HSE06 gives Al5 Ga1 La2 [Amm2] (remark: doubtful) an electronic DOS in a window of about ±0.2 eV centered on the Fermi energy of 0.244 states/eV per atom.